Simulation summary

magnesium molybdenum silicide MgMo2Si2 (space group P4/mbm), neutral missing Mo atom (V_{Mo}), 30-atom cell, from the pure elements
functional: HSE06
remark: doubtful: it includes the strain energy of another functional's geometry
energy of formation: 2.5 eV